We ran HSEsol on Nb3WCo2 (space group P4/mmm) and found that its computed energy gap is 0.00 eV.